Simulation summary

orthorhombic Na5PS4Cl2 (space group Amm2, orthorhombic) | DFT (r2SCAN) | high-frequency dielectric constant ε∞ (r2SCAN): 3.04
In3AsSe2S (space group R3m) | DFT (r2SCAN) | high-frequency dielectric constant ε∞ (r2SCAN): 9.01
trigonal Li2HF (space group P3m1, trigonal) | DFT (r2SCAN) | high-frequency dielectric constant ε∞ (r2SCAN): 2.34
spinel sodium tungstate | DFT (r2SCAN) | high-frequency dielectric constant ε∞ (r2SCAN): 2.73
Pb3Se2Br2 (space group R-3m) | DFT (r2SCAN) | high-frequency dielectric constant ε∞ (r2SCAN): 9.06
Sr3Ga2N4 (space group Pnna) | DFT (r2SCAN) | high-frequency dielectric constant ε∞ (r2SCAN): 5.54
KAsH2 (space group Cm) | DFT (r2SCAN) | high-frequency dielectric constant ε∞ (r2SCAN): 3.38
Tl2Ba3I8 (space group P1) | DFT (r2SCAN) | high-frequency dielectric constant ε∞ (r2SCAN): 4.32